Relaxed structures from a DFT study of these cases:
- a Ga vacancy with added 3 H near the interface of Al2O3 on GaN(0001)
- a Ga vacancy near the interface of Al2O3 on GaN(0001)

They can include metastable forms and reference structures, such as a clean host or a free molecule. Learned potentials proposed many of the starting structures, and made any amorphous part.

A periodic cell (Al52Ga74H7N75O79, charge +3, net moment 1 μB), relaxed in r2SCAN:
287
Lattice="11.4785 0 0 -0.4415 11.47 0 -0.3313 -0.3754 23.6772" pbc="T T T"
N 7.903 5.483 0.047
N 0.839 10.072 0.044
N 8.779 2.449 0.113
N 2.557 3.999 0.096
N 10.994 4.782 0.148
N 0.375 1.686 0.192
N 4.792 6.261 0.167
N 7.023 8.545 0.171
N 6.585 0.175 0.26
N 1.731 7.062 0.261
N 10.091 7.831 0.286
N 3.986 9.374 0.254
N 9.198 10.888 0.254
Ga 5.205 1.485 0.704
Ga 2.194 2.189 0.719
Ga 7.39 3.73 0.691
Ga 10.51 3.004 0.784
Ga 4.347 4.47 0.758
Ga 1.265 5.248 0.823
Ga 9.612 6.003 0.822
Ga 6.595 6.746 0.787
Ga 3.529 7.572 0.833
Ga 0.382 8.343 0.849
Ga 2.607 10.63 0.782
Ga 10.999 11.341 0.788
Ga 8.344 0.731 0.866
Ga 8.737 9.086 0.894
Ga 5.747 9.833 0.88
N 5.206 1.462 2.683
N 2.132 2.219 2.683
N 10.52 2.991 2.73
N 7.414 3.745 2.682
N 4.327 4.508 2.715
N 6.552 6.807 2.742
N 2.559 10.643 2.73
N 10.973 11.391 2.736
N 8.314 0.709 2.788
N 1.248 5.288 2.758
N 9.631 6.042 2.765
N 3.457 7.583 2.769
N 0.374 8.352 2.779
N 8.751 9.112 2.818
N 5.682 9.877 2.802
Ga 5.655 3.239 3.342
Ga 6.532 0.213 3.384
Ga 3.45 0.96 3.358
Ga 0.37 1.717 3.36
Ga 8.744 2.505 3.377
Ga 2.567 3.998 3.362
Ga 10.959 4.772 3.387
Ga 7.857 5.518 3.365
Ga 4.78 6.292 3.36
Ga 1.692 7.07 3.407
Ga 10.081 7.828 3.408
Ga 6.985 8.586 3.422
Ga 3.891 9.378 3.38
Ga 0.81 10.134 3.413
Ga 9.201 10.906 3.409
N 6.516 0.226 5.333
N 3.421 0.974 5.32
N 0.343 1.734 5.323
N 8.733 2.507 5.335
N 5.638 3.264 5.301
N 2.539 4.023 5.32
N 10.937 4.791 5.339
N 7.848 5.552 5.318
N 4.757 6.327 5.312
N 3.861 9.403 5.333
N 1.659 7.092 5.361
N 10.066 7.855 5.369
N 6.966 8.628 5.37
N 0.78 10.149 5.367
N 9.18 10.922 5.364
Ga 7.397 3.776 5.948
Ga 4.31 4.541 5.924
Ga 6.524 6.828 5.94
Ga 3.437 7.611 5.941
Ga 11.384 -0.036 5.987
Ga 8.28 0.724 5.968
Ga 5.181 1.492 5.951
Ga 2.101 2.247 5.968
Ga 10.499 3.01 5.965
Ga 1.22 5.3 5.97
Ga 9.607 6.063 5.957
Ga 0.345 8.372 6.011
Ga 8.739 9.137 5.983
Ga 5.623 9.918 5.956
Ga 2.54 10.672 5.983
N 8.258 0.727 7.939
N 5.148 1.509 7.905
N 2.074 2.266 7.938
N 10.483 3.026 7.932
N 7.381 3.792 7.904
N 4.29 4.569 7.872
N 1.19 5.323 7.937
N 9.584 6.087 7.917
N 6.516 6.861 7.887
N 3.422 7.638 7.888
N 5.588 9.951 7.915
N -0.107 -0.019 7.958
N 0.333 8.398 8.016
N 8.73 9.156 7.958
N 2.502 10.692 7.957
Ga 8.707 2.52 8.526
Ga 5.6 3.291 8.502
Ga 2.542 4.055 8.525
Ga 7.815 5.578 8.528
Ga 4.744 6.355 8.48
Ga 1.686 7.103 8.542
Ga 6.915 8.666 8.469
Ga 3.828 9.415 8.542
Ga 6.469 0.266 8.564
Ga 3.399 1.005 8.577
Ga 0.316 1.761 8.591
Ga 10.889 4.82 8.554
Ga 10.04 7.848 8.554
Ga 0.754 10.193 8.611
Ga 9.169 10.957 8.561
N 5.573 3.314 10.443
N 4.755 6.384 10.406
N 6.851 8.723 10.407
N 6.414 0.324 10.546
N 8.692 2.531 10.476
N 2.557 4.072 10.489
N 10.841 4.853 10.543
N 7.762 5.577 10.496
N 1.8 7.021 10.488
N 3.767 9.446 10.515
N 3.362 1.032 10.551
N 0.283 1.799 10.582
N 9.857 7.835 10.556
O 0.787 10.482 10.581
N 9.194 10.979 10.553
H 1.02 7.654 10.802
Ga 7.327 3.776 11.03
Ga 1.189 5.302 11.027
Ga 6.469 6.906 11.044
Ga 8.569 9.24 10.973
Ga 2.067 2.332 11.139
Ga 10.417 3.052 11.12
Ga 4.327 4.634 11.057
Ga 3.486 7.637 11.129
Ga 5.552 9.989 11.062
Ga 8.211 0.771 11.152
Ga 5.069 1.623 11.207
N -0.461 8.156 11.233
Ga 2.542 10.743 11.2
Ga -0.157 0.077 11.321
Ga 9.452 5.991 11.276
H 10.812 8.374 12.216
H 8.281 0.639 12.686
O 6.565 7.334 12.825
O 8.768 9.047 12.836
O 7.255 3.386 12.857
O 4.719 4.804 12.906
O 0.99 5.175 12.861
O 3.848 7.505 12.938
O 5.379 9.957 12.91
O 4.587 2.071 13.015
O 1.769 2.604 12.956
O 10.34 3.044 13.065
O 9.038 6.145 13.119
O 2.581 10.88 13.147
O 0.026 0.12 13.444
H 8.908 9.819 13.403
Al 8.094 7.608 13.692
Al 5.578 3.381 13.756
Al 0.45 3.687 13.766
Al 5.307 8.291 13.833
Al 8.668 2.889 13.859
Al 3.984 6.039 13.959
O 0.289 7.976 13.973
Al 4.21 10.754 13.965
Al 0.847 6.386 14.129
Al 1.655 -0.222 14.256
Al 2.912 2.537 14.322
O 8.647 1.264 14.695
Al 10.24 0.408 14.827
O -0.365 5.245 14.915
Al 9.283 5.699 14.923
O 2.445 6.098 14.866
O 6.947 8.512 14.885
O 4.159 3.662 15.038
O 4.284 9.353 15.019
O 5.268 0.535 15.053
O 5.092 6.791 15.069
O 9.4 7.548 15.138
Al 10.775 8.84 15.107
O 9.435 10.154 15.131
O 6.663 2.886 15.178
O 8.974 3.967 15.17
O 2.413 1.043 15.289
O 1.382 3.276 15.267
Al 6.964 1.089 15.501
O 0.762 10.093 15.487
O 7.508 5.819 15.703
Al 7.956 9.517 15.952
O 10.927 1.289 16.206
Al 6.488 7.204 16.155
Al 7.489 4.075 16.308
O 7.059 10.935 16.333
Al 1.119 1.992 16.545
Al 2.432 6.403 16.608
Al 4.632 0.843 16.716
Al -0.202 4.963 16.688
Al 4.103 9.087 16.715
Al 4.403 3.944 16.772
O 2.58 8.172 16.837
O -0.525 8.579 16.906
Al 1.127 9.216 16.988
O 0.832 6.203 17.135
O 6.272 1.393 17.211
O 9.68 5.744 17.175
O 7.975 8.255 17.187
O 3.843 2.333 17.318
Al 9.58 7.526 17.335
O 0.003 3.382 17.449
O 6.007 4.401 17.421
O 5.345 7.966 17.368
O 3.349 5.189 17.493
O 3.982 10.713 17.481
Al 9.971 2.2 17.603
O 8.65 3.447 17.647
Al 7.312 0.232 17.932
O 8.896 0.862 18.181
O 1.602 1.336 18.172
O 1.601 9.806 18.581
Al 9.088 4.823 18.69
Al 3.341 2.298 19.055
O 9.959 7.547 19.104
Al 5.142 7.636 19.102
O 5.992 10.819 19.186
Al 1.579 -0.066 19.29
O 10.618 2.087 19.348
O 2.144 3.654 19.331
Al 5.927 4.585 19.256
Al 0.336 3.393 19.404
O 10.749 4.912 19.425
Al 2.985 5.28 19.411
O 3.839 8.81 19.409
O 8.669 10.13 19.436
Al 4.183 10.643 19.411
O -0.581 10.909 19.397
O 4.717 5.981 19.477
O 1.761 6.64 19.538
Al 9.899 0.444 19.602
O 3.488 0.572 19.627
O 4.819 3.246 19.691
O 7.625 5.041 19.666
Al 10.217 9.254 19.732
Al -0.092 6.632 19.84
Al 2.068 8.416 19.763
O 6.58 8.065 19.937
Al 7.1 9.686 19.907
O 0.297 8.526 20.349
O 1.697 -0.3 21.179
O 9.292 0.63 21.324
O 6.774 2.092 21.312
O 0.555 3.553 21.311
O 3.094 5.086 21.316
O 4.112 10.629 21.354
O 3.431 2.271 21.546
O 5.863 4.751 21.509
O 10.814 6.26 21.547
Al 5.278 2.925 21.59
O 9.024 3.82 21.577
O 2.268 8.631 21.557
O 9.861 9.196 21.602
Al 3.268 0.451 21.718
Al 7.654 5.079 21.693
O 8.052 6.86 21.709
O 7.156 9.778 21.67
O 4.919 7.622 21.756
Al 8.375 2.118 21.911
Al 2.258 3.615 21.899
Al 6.695 8.038 21.918
Al 0.75 9.563 21.854
Al 10.656 4.479 21.959
Al 4.526 5.879 21.983
Al 9.652 7.462 22.147
Al 3.851 9.026 22.103
Al 8.703 10.492 22.121
H 0.027 1.302 22.847
H 6.281 -0.242 22.917
H 1.402 6.707 22.918
N 5.296 2.861 23.647
N 3.144 0.506 23.672

A periodic cell (Al52Ga74H7N75O79, charge +6), relaxed in HSE06:
287
Lattice="11.4785 0 0 -0.4415 11.47 0 -0.3313 -0.3754 23.6772" pbc="T T T"
N 0.834 10.069 0.048
N 8.769 2.458 0.119
N 2.551 4.009 0.077
N 7.893 5.49 0.058
N 0.365 1.693 0.188
N 10.98 4.784 0.174
N 4.776 6.271 0.165
N 7.011 8.552 0.18
N 3.972 9.38 0.243
N 6.573 0.184 0.258
N 1.717 7.069 0.274
N 10.076 7.834 0.313
N 9.185 10.892 0.27
Ga 5.196 1.494 0.691
Ga 2.182 2.201 0.703
Ga 7.379 3.736 0.685
Ga 4.334 4.481 0.75
Ga 10.5 3.001 0.789
Ga 1.26 5.252 0.818
Ga 9.599 6.007 0.836
Ga 6.579 6.753 0.779
Ga 3.516 7.582 0.829
Ga 2.602 10.642 0.77
Ga 10.993 11.349 0.775
Ga 8.329 0.741 0.862
Ga 0.37 8.346 0.859
Ga 8.723 9.092 0.904
Ga 5.731 9.844 0.868
N 5.197 1.473 2.673
N 2.123 2.23 2.671
N 10.511 2.995 2.733
N 7.402 3.752 2.677
N 4.317 4.518 2.709
N 6.538 6.812 2.738
N 2.554 10.654 2.718
N 10.968 11.403 2.726
N 8.302 0.722 2.785
N 1.243 5.292 2.754
N 9.622 6.048 2.788
N 3.451 7.591 2.766
N 0.364 8.357 2.799
N 8.742 9.117 2.838
N 5.667 9.886 2.794
Ga 3.441 0.972 3.335
Ga 0.367 1.727 3.345
Ga 5.643 3.248 3.325
Ga 2.561 4.003 3.349
Ga 7.839 5.522 3.345
Ga 4.77 6.298 3.349
Ga 6.519 0.222 3.363
Ga 8.734 2.516 3.362
Ga 10.96 4.771 3.369
Ga 1.693 7.068 3.387
Ga 10.072 7.834 3.404
Ga 6.961 8.59 3.395
Ga 3.88 9.386 3.364
Ga 0.808 10.153 3.384
Ga 9.196 10.926 3.376
N 6.507 0.233 5.32
N 3.411 0.988 5.303
N 0.342 1.745 5.317
N 8.729 2.525 5.33
N 5.626 3.274 5.292
N 2.531 4.034 5.315
N 10.945 4.788 5.332
N 7.831 5.558 5.307
N 4.753 6.333 5.312
N 3.846 9.407 5.327
N 0.779 10.172 5.345
N 9.177 10.95 5.34
N 1.668 7.086 5.351
N 10.059 7.862 5.431
N 6.941 8.632 5.353
Ga 8.268 0.744 5.929
Ga 5.17 1.5 5.917
Ga 10.499 3.011 5.948
Ga 7.381 3.781 5.921
Ga 4.297 4.548 5.906
Ga 9.592 6.019 5.893
Ga 6.515 6.834 5.922
Ga 3.439 7.614 5.929
Ga 0.395 8.394 5.926
Ga 8.692 9.186 5.891
Ga 5.605 9.927 5.924
Ga 11.381 -0.02 5.955
Ga 2.098 2.26 5.95
Ga 1.219 5.303 5.961
Ga 2.54 10.692 5.953
N -0.11 -0.008 7.943
N 8.257 0.739 7.908
N 5.138 1.511 7.876
N 2.072 2.285 7.931
N 10.485 3.04 7.935
N 7.373 3.808 7.888
N 4.272 4.578 7.865
N 9.583 6.071 7.907
N 6.521 6.869 7.889
N 3.411 7.637 7.896
N 8.704 9.193 7.922
N 5.58 9.946 7.894
N 2.494 10.703 7.939
N 1.182 5.334 7.952
Ga 10.032 7.879 8.048
N 0.352 8.414 7.989
Ga 5.586 3.294 8.449
Ga 6.907 8.673 8.434
Ga 6.466 0.268 8.496
Ga 3.391 1.018 8.547
Ga 8.699 2.533 8.474
Ga 2.533 4.065 8.532
Ga 7.811 5.583 8.508
Ga 4.744 6.352 8.458
Ga 1.679 7.101 8.532
Ga 3.815 9.425 8.502
Ga 9.168 10.984 8.514
Ga 0.325 1.771 8.565
Ga 10.898 4.822 8.555
Ga 0.753 10.217 8.567
N 8.683 2.564 10.432
N 5.547 3.301 10.386
N 4.776 6.369 10.397
N 6.844 8.73 10.395
N 6.426 0.308 10.467
N 3.342 1.03 10.526
N 2.537 4.099 10.519
N 7.773 5.58 10.496
N 1.783 7.039 10.528
N 3.731 9.45 10.487
N 9.209 11.034 10.521
N 0.311 1.778 10.573
N 10.856 4.828 10.583
O 0.752 10.402 10.599
N 10.275 7.883 10.69
H 1.199 7.794 10.857
Ga 7.268 3.746 10.995
Ga 4.33 4.614 11.04
Ga 6.479 6.906 11.043
Ga 5.477 10.02 11.026
Ga 8.169 0.852 11.108
Ga 5.086 1.587 11.13
Ga 10.422 2.975 11.095
Ga 1.193 5.311 11.145
Ga 3.532 7.635 11.093
Ga 8.29 9.573 11.114
Ga 2.082 2.341 11.161
Ga 2.516 10.757 11.185
Ga -0.138 0.082 11.325
Ga 9.376 5.597 11.447
N 10.927 8.277 11.473
H 8.255 0.588 12.632
O 7.236 3.36 12.812
O 6.585 7.383 12.803
O 8.798 9.035 12.801
O 4.771 1.856 12.935
O 4.747 4.721 12.898
O 3.91 7.543 12.895
O 5.377 10.022 12.88
O 1.742 2.583 12.991
O 10.261 2.998 13.029
O 0.952 5.162 12.967
O 8.969 6.075 13.143
O 2.534 10.87 13.148
O -0.011 0.108 13.424
H 9.032 9.73 13.446
Al 5.546 3.244 13.729
Al 8.102 7.599 13.691
Al 0.334 3.642 13.759
Al 5.333 8.37 13.827
Al 8.576 2.851 13.871
Al 4.141 6.066 13.869
H 1.274 8.335 13.93
Al 4.209 10.851 13.936
O 0.463 7.835 14.088
Al 1.612 -0.192 14.247
Al 2.728 2.582 14.468
Al 0.922 6.129 14.493
O 8.592 1.207 14.647
Al 10.195 0.417 14.818
O 2.664 6.034 14.79
O 10.973 5.063 14.864
O 6.994 8.549 14.861
O 4.137 3.502 15.044
Al 9.23 5.655 14.976
O 5.166 6.849 15.028
O 9.48 7.525 15.012
O 4.296 9.409 14.985
O 5.223 0.545 15.125
O 6.657 2.851 15.146
O 9.447 10.136 15.104
O 8.883 3.928 15.172
Al 10.76 8.819 15.153
O 2.269 1.049 15.327
O 1.273 3.302 15.305
O 0.761 10.001 15.399
Al 6.934 1.07 15.524
O 7.526 5.834 15.754
Al 7.961 9.551 15.955
O 10.851 1.308 16.199
Al 6.525 7.242 16.156
Al 7.443 4.051 16.32
O 7.059 10.945 16.364
O 0.892 6.208 16.461
Al 2.604 6.42 16.518
Al 1.038 1.962 16.602
Al -0.208 4.905 16.648
Al 4.14 9.125 16.691
Al 4.642 0.85 16.795
Al 4.373 3.878 16.782
O 2.618 8.181 16.785
O -0.497 8.539 16.91
Al 1.153 9.202 16.974
O 8.023 8.244 17.126
O 6.283 1.411 17.235
O 9.748 5.771 17.162
O 3.805 2.303 17.391
O 5.97 4.373 17.401
Al 9.599 7.532 17.409
O 5.364 7.989 17.351
O -0.001 3.383 17.485
O 3.308 5.149 17.472
O 3.976 10.709 17.498
Al 9.935 2.211 17.647
O 8.649 3.48 17.647
Al 7.307 0.243 17.971
O 8.883 0.874 18.213
O 1.505 1.287 18.179
O 1.566 9.784 18.568
Al 9.092 4.833 18.704
O 9.948 7.56 19.142
Al 5.138 7.652 19.097
Al 3.379 2.315 19.168
Al 5.924 4.608 19.249
O 5.969 10.828 19.2
Al 1.557 -0.083 19.302
O 2.136 3.65 19.349
O 10.583 2.111 19.377
Al 0.324 3.395 19.44
O 10.769 4.95 19.395
Al 2.966 5.287 19.398
O 4.695 5.991 19.423
O 1.682 6.641 19.376
O 3.813 8.8 19.389
O 8.646 10.134 19.44
Al 4.164 10.631 19.427
O -0.603 10.902 19.45
Al 9.886 0.45 19.635
O 3.462 0.558 19.618
O 7.619 5.065 19.645
O 4.843 3.268 19.709
Al 2.045 8.406 19.747
Al 10.189 9.267 19.794
Al -0.126 6.649 19.911
O 6.571 8.084 19.93
Al 7.078 9.708 19.936
O 0.28 8.513 20.384
O 1.706 -0.332 21.181
O 9.272 0.63 21.343
O 6.775 2.115 21.316
O 0.535 3.582 21.318
O 3.066 5.132 21.289
O 4.089 10.618 21.345
O 3.407 2.281 21.484
O 5.851 4.78 21.502
O 2.27 8.578 21.538
Al 5.291 2.949 21.603
O 9.012 3.837 21.579
O 10.782 6.256 21.579
O 9.816 9.184 21.622
Al 3.256 0.448 21.716
Al 7.641 5.089 21.712
O 8.031 6.864 21.717
O 4.915 7.624 21.743
O 7.13 9.787 21.69
Al 8.368 2.128 21.92
Al 2.247 3.641 21.881
Al 6.683 8.043 21.927
Al 0.776 9.545 21.871
Al 10.634 4.479 21.999
Al 4.51 5.892 21.987
Al 3.84 9.017 22.094
Al 8.678 10.495 22.141
Al 9.62 7.464 22.18
H 0.01 1.312 22.846
H 6.273 -0.238 22.917
H 1.388 6.721 22.933
N 5.282 2.873 23.639
N 3.136 0.522 23.66

A periodic cell (Al52Ga74H7N75O79, charge +5, net moment 1 μB), relaxed in HSE06:
287
Lattice="11.4785 0 0 -0.4415 11.47 0 -0.3313 -0.3754 23.6772" pbc="T T T"
N 0.834 10.073 0.044
N 8.771 2.461 0.12
N 2.552 4.012 0.08
N 7.893 5.493 0.054
N 0.367 1.696 0.19
N 10.982 4.787 0.168
N 4.777 6.272 0.168
N 7.01 8.553 0.177
N 3.972 9.381 0.243
N 6.574 0.186 0.258
N 1.719 7.071 0.271
N 10.077 7.837 0.308
N 9.187 10.895 0.265
Ga 5.197 1.496 0.696
Ga 2.184 2.204 0.709
Ga 7.381 3.74 0.69
Ga 10.502 3.007 0.793
Ga 4.335 4.483 0.756
Ga 1.259 5.255 0.822
Ga 9.601 6.009 0.835
Ga 6.582 6.755 0.785
Ga 3.517 7.583 0.835
Ga 2.602 10.644 0.773
Ga 10.993 11.352 0.778
Ga 8.332 0.743 0.865
Ga 0.372 8.348 0.857
Ga 8.723 9.095 0.902
Ga 5.732 9.845 0.871
N 5.199 1.478 2.674
N 2.127 2.235 2.675
N 10.515 3.002 2.735
N 7.406 3.759 2.679
N 4.319 4.522 2.713
N 6.543 6.815 2.74
N 2.557 10.658 2.719
N 10.971 11.406 2.725
N 8.306 0.726 2.784
N 1.244 5.297 2.756
N 9.625 6.051 2.777
N 3.454 7.594 2.769
N 0.369 8.362 2.789
N 8.743 9.123 2.826
N 5.67 9.889 2.793
Ga 3.444 0.976 3.343
Ga 5.648 3.253 3.333
Ga 6.523 0.225 3.367
Ga 0.369 1.73 3.351
Ga 8.737 2.521 3.368
Ga 2.563 4.009 3.357
Ga 10.959 4.78 3.382
Ga 7.848 5.529 3.357
Ga 4.774 6.303 3.358
Ga 1.693 7.075 3.396
Ga 10.075 7.839 3.402
Ga 6.969 8.595 3.404
Ga 3.883 9.39 3.371
Ga 0.809 10.153 3.39
Ga 9.198 10.926 3.384
N 6.511 0.239 5.318
N 3.416 0.992 5.308
N 0.345 1.751 5.319
N 8.733 2.53 5.329
N 5.634 3.281 5.297
N 2.535 4.04 5.32
N 10.943 4.802 5.341
N 7.846 5.568 5.315
N 4.757 6.34 5.317
N 3.852 9.412 5.329
N 0.784 10.173 5.346
N 9.182 10.95 5.339
N 1.668 7.094 5.354
N 10.065 7.87 5.385
N 6.952 8.637 5.353
Ga 8.275 0.746 5.931
Ga 5.177 1.506 5.926
Ga 7.392 3.793 5.932
Ga 4.303 4.554 5.916
Ga 9.606 6.059 5.927
Ga 6.524 6.84 5.932
Ga 3.439 7.62 5.938
Ga 0.375 8.393 5.948
Ga 8.716 9.174 5.916
Ga 5.615 9.93 5.929
Ga 11.386 -0.019 5.959
Ga 2.102 2.266 5.957
Ga 10.501 3.021 5.955
Ga 1.221 5.312 5.971
Ga 2.542 10.693 5.96
N -0.1 -0.005 7.943
N 8.259 0.75 7.902
N 5.147 1.52 7.882
N 2.078 2.292 7.934
N 10.489 3.041 7.934
N 7.383 3.82 7.894
N 4.28 4.584 7.872
N 9.598 6.098 7.923
N 6.528 6.872 7.893
N 3.417 7.644 7.903
N 8.712 9.202 7.903
N 5.586 9.955 7.891
N 2.504 10.71 7.944
N 1.188 5.341 7.959
N 0.366 8.423 7.966
Ga 10.047 7.906 8.271
Ga 6.915 8.682 8.437
Ga 6.474 0.272 8.507
Ga 8.702 2.537 8.487
Ga 5.598 3.303 8.462
Ga 2.538 4.073 8.54
Ga 7.829 5.593 8.527
Ga 4.751 6.36 8.467
Ga 1.678 7.116 8.542
Ga 3.828 9.432 8.515
Ga 9.167 10.995 8.511
Ga 3.399 1.024 8.553
Ga 0.331 1.773 8.568
Ga 10.898 4.824 8.566
Ga 0.763 10.212 8.572
N 8.681 2.551 10.437
N 5.561 3.309 10.398
N 4.774 6.38 10.406
N 9.948 8.117 10.383
N 6.865 8.738 10.389
N 6.433 0.312 10.472
N 3.348 1.034 10.531
N 2.541 4.104 10.524
N 7.799 5.587 10.516
N 1.765 7.061 10.537
N 3.76 9.462 10.495
N 9.198 11.05 10.515
N 0.321 1.765 10.575
N 10.862 4.78 10.585
O 0.758 10.371 10.608
H 1.109 7.761 10.869
Ga 7.29 3.757 11.008
Ga 4.336 4.621 11.043
Ga 6.491 6.921 11.034
Ga 8.488 9.405 10.995
Ga 5.535 10.012 11.033
Ga 8.187 0.815 11.114
Ga 5.101 1.587 11.133
Ga 10.419 2.955 11.093
Ga 1.181 5.321 11.131
Ga 3.52 7.652 11.093
Ga 2.085 2.344 11.162
N 10.551 7.545 11.201
Ga 2.526 10.754 11.181
Ga -0.141 0.058 11.295
Ga 9.427 5.643 11.47
H 8.271 0.647 12.649
O 7.236 3.359 12.828
O 6.589 7.397 12.8
O 8.849 9.024 12.791
O 4.779 1.851 12.94
O 4.746 4.722 12.905
O 3.914 7.554 12.895
O 5.384 10.03 12.886
O 1.743 2.583 12.995
O 10.265 2.985 13.036
O 0.953 5.158 12.959
O 8.919 6.04 13.175
O 2.535 10.879 13.151
O -0.013 0.114 13.444
H 8.986 9.773 13.387
Al 5.549 3.245 13.728
Al 0.333 3.642 13.749
Al 8.121 7.615 13.673
Al 5.343 8.379 13.817
Al 8.587 2.843 13.867
Al 4.143 6.077 13.862
H 1.256 8.346 13.885
Al 4.211 10.857 13.931
O 0.448 7.846 14.055
Al 1.609 -0.186 14.245
Al 2.721 2.586 14.473
Al 0.911 6.141 14.467
O 8.591 1.211 14.675
Al 10.197 0.416 14.825
O 10.964 5.067 14.848
O 2.658 6.044 14.774
O 7.004 8.547 14.861
O 4.127 3.504 15.047
Al 9.211 5.644 14.971
O 5.167 6.851 15.03
O 9.481 7.516 15.036
O 4.3 9.413 14.983
O 5.219 0.544 15.133
Al 10.755 8.825 15.136
O 9.448 10.143 15.134
O 6.637 2.851 15.164
O 8.879 3.914 15.183
O 2.262 1.055 15.337
O 1.261 3.308 15.31
O 0.77 10 15.394
Al 6.929 1.072 15.53
O 7.524 5.822 15.792
Al 7.962 9.551 15.96
O 10.85 1.308 16.213
Al 6.53 7.242 16.152
Al 7.438 4.042 16.329
O 0.889 6.209 16.445
O 7.047 10.937 16.371
Al 2.6 6.419 16.501
Al 1.036 1.962 16.605
Al -0.203 4.895 16.622
Al 4.142 9.124 16.683
Al 4.639 0.848 16.798
Al 4.37 3.877 16.781
O 2.622 8.177 16.787
O -0.49 8.537 16.898
Al 1.155 9.199 16.964
O 8.024 8.246 17.134
O 6.279 1.407 17.246
O 9.761 5.758 17.169
O 3.804 2.303 17.395
O 5.963 4.363 17.413
Al 9.605 7.524 17.378
O 5.366 7.991 17.35
O -0.003 3.388 17.491
O 3.303 5.152 17.466
O 3.974 10.705 17.502
Al 9.931 2.21 17.647
O 8.643 3.474 17.659
Al 7.304 0.237 17.972
O 8.878 0.872 18.216
O 1.507 1.294 18.187
O 1.565 9.783 18.562
Al 9.093 4.836 18.701
Al 5.135 7.649 19.092
O 9.952 7.56 19.123
Al 3.375 2.315 19.169
O 5.967 10.824 19.205
Al 1.556 -0.084 19.3
O 2.135 3.652 19.348
Al 5.922 4.604 19.253
O 10.584 2.107 19.377
Al 0.322 3.394 19.438
O 10.76 4.943 19.416
Al 2.962 5.289 19.393
O 4.691 5.989 19.422
O 1.678 6.64 19.376
O 3.811 8.796 19.392
O 8.644 10.133 19.44
Al 4.162 10.627 19.427
O -0.604 10.901 19.445
Al 9.885 0.449 19.633
O 3.462 0.557 19.62
O 7.618 5.064 19.648
O 4.84 3.264 19.718
Al 2.041 8.405 19.742
Al 10.187 9.263 19.782
Al -0.132 6.649 19.904
O 6.566 8.08 19.932
Al 7.077 9.701 19.934
O 0.278 8.514 20.379
O 1.704 -0.332 21.179
O 9.27 0.631 21.342
O 6.775 2.115 21.321
O 0.536 3.578 21.319
O 3.064 5.132 21.29
O 4.086 10.616 21.347
O 3.402 2.279 21.487
O 5.849 4.782 21.503
O 2.266 8.578 21.535
Al 5.29 2.949 21.607
O 9.011 3.837 21.58
O 10.783 6.261 21.578
O 9.816 9.185 21.615
Al 3.254 0.447 21.717
Al 7.64 5.09 21.711
O 8.032 6.866 21.714
O 4.912 7.623 21.745
O 7.13 9.784 21.687
Al 8.369 2.13 21.923
Al 2.247 3.641 21.885
Al 6.68 8.042 21.929
Al 0.772 9.545 21.868
Al 10.635 4.482 21.991
Al 4.508 5.892 21.991
Al 3.836 9.015 22.095
Al 8.678 10.494 22.137
Al 9.62 7.466 22.178
H 0.012 1.317 22.848
H 6.274 -0.235 22.917
H 1.393 6.72 22.931
N 5.282 2.875 23.64
N 3.136 0.523 23.661
